First-principles data

PET-MAD-S 1.6+D3(BJ) (machine-learned potential) predicts that rhombohedral As<sub>4</sub>Ga<sub>4</sub>HgSe (R3m, #160) (+2.4% axial strain in the [1-100] direction) has a strain-induced change in total energy of 3.657 meV per atom and a uniaxial stress (tension positive) of 2.098 GPa.
MACE-MPA-0 (machine-learned potential) gives orthorhombic AsK<sub>2</sub>PSi (Ima2, #46) (-1.6% axial strain in the [001] direction) a strain-induced change in total energy of 0.742 meV per atom and a uniaxial stress (tension positive) of -0.518 GPa.
LDA gives SiSn (Cm) (-0.5% biaxial strain in the (001) plane) a strain-induced change in total energy of 0.534 meV per atom and an average in-plane stress (tensile positive) of -0.624 GPa.
SevenNet-0 (machine-learned potential) gives tetragonal AuFeY<sub>2</sub> (P4/mmm, #123) (+1.5% (001) biaxial strain, out-of-plane dimension fixed) a strain-induced change in total energy of 3.931 meV per atom and an average in-plane stress (tensile positive) of 1.832 GPa.
SevenNet-l3i5 (machine-learned potential) gives CaGaAsO (P63mc) (+1.5% shear strain between [0001] and [1-100]) a strain-induced change in total energy of 0.305 meV per atom and a shear stress of 0.339 GPa.
PBEsol predicts that tetragonal HfPd<sub>4</sub>Pt<sub>2</sub>Zr (P4/mmm, #123) (+1.6% (110) biaxial strain, out-of-plane dimension fixed) has a strain-induced change in total energy of 11.52 meV per atom and an average in-plane stress (tensile positive) of 7.101 GPa.
PET-MAD-S 1.6 (machine-learned potential) gives monoclinic Ge<sub>4</sub>VW (C2/m, #12) (-2.4% (100) biaxial strain, out-of-plane dimension fixed) a strain-induced change in total energy of 20.78 meV per atom and an average in-plane stress (tensile positive) of -10.02 GPa.
MACE-MPA-0 (machine-learned potential) gives SrAuGe2 (Cmcm) (+1% biaxial strain in the (001) plane) a strain-induced change in total energy of 1.044 meV per atom and an average in-plane stress (tensile positive) of 0.697 GPa.
PBEsol predicts that triclinic CsGeS<sub>5</sub>Ta (P-1, #2) (biaxial ε<sub>∥</sub> = +2.4%, (001) plane) has a strain-induced change in total energy of 2.616 meV per atom and an average in-plane stress (tensile positive) of 0.773 GPa.
PBEsol predicts that Zn2Si2PSb2As (C2) (+4.5% biaxial strain in the (001) plane, other dimensions held) has a strain-induced change in total energy of 41.74 meV per atom and an average in-plane stress (tensile positive) of 5.776 GPa.
PET-OMat-S (machine-learned potential) gives MoMnAs (P4/nmm) (+3% uniaxial strain along [100]) a strain-induced change in total energy of 2.084 meV per atom and a uniaxial stress (tension positive) of 1.568 GPa.
LDA gives trigonal ordered WSe<sub>1.25</sub>Te<sub>0.75</sub> (P3m1, #156) (+2% (0001) biaxial strain, out-of-plane dimension fixed) a strain-induced change in total energy of 10.94 meV per atom and an average in-plane stress (tensile positive) of 3.992 GPa.
HSE06 gives CaSb (P63/mmc) (+4.5% biaxial strain in the (0001) plane) (remark: doubtful) a strain-induced change in total energy of 33.80 meV per atom.
PET-OMAD-S (machine-learned potential) gives orthorhombic Sb<sub>3</sub>Sc<sub>4</sub>Se (Cmmm, #65) (biaxial ε<sub>∥</sub> = +1%, (001) plane) a strain-induced change in total energy of 1.884 meV per atom and an average in-plane stress (tensile positive) of 1.271 GPa.
EAM (force field) predicts that orthorhombic Cu<sub>2</sub>Fe (Fmmm, #69) (biaxial ε<sub>∥</sub> = -0.75%, (001) plane) (remark: not the ground state) has a strain-induced change in total energy of 0.423 meV per atom and an average in-plane stress (tensile positive) of -0.786 GPa.
SevenNet-l3i5 (machine-learned potential) gives hexagonal BNi<sub>4</sub>Y (P6/mmm, #191) (+1% (0001) biaxial strain, out-of-plane dimension fixed) a strain-induced change in total energy of 2.703 meV per atom and an average in-plane stress (tensile positive) of 3.404 GPa.